{"compound": "ordered Sn0.25Si0.25Ge0.5", "space_group": "P3m1", "method": "GGA-PBEsol", "atomic volume [Å³ per atom]": 25}
{"compound": "TaMoC2", "space_group": "P-6m2", "method": "SevenNet-l3i5 (machine-learned potential)", "atomic volume [Å³ per atom]": 11}